Formula  Space group  Method  Calculated density [g/cc]  Energy relative to competing phases [meV atom⁻¹]  Cohesive energy (E_coh) [eV/atom]
Fe2WO6  I4122  PBE  1.82  111  5.67